DFT results

[transition-state theory on HSE06-D3(BJ)//r2SCAN+rVV10] methylated amorphous SiO2 (a model of SiOCH), with 2.8 Si-CH3 and 1.4 OH per nm², reaction Ru(PhEt)(Et-chd) → Ru(PhEt)* + Et-chd (Ru(PhEt)(Et-chd) = (1-ethyl-1,4-cyclohexadiene)(ethylbenzene)ruthenium) at a full inhibitor layer of (dimethylamino)trimethylsilane (bound by SiMe3(NMe2) + H* → SiC3H9* + C2H7N; 0.7 per nm²), 1.45 nm² cell, gas at 10 Pa (remark: not checked against measurements; crowded by its periodic images; no saddle was found; one patch of a glass that a learned potential made; the products lie above the transition state; the slab may have a lower form; with estimated vibrations): log10 of the net rate per site in s⁻¹, ignoring competing reactions (150 °C) = -36.6, log10 of the net rate per site in s⁻¹, ignoring competing reactions (250 °C) = -29.6, log10 of the net rate per site in s⁻¹, ignoring competing reactions (350 °C) = -24.8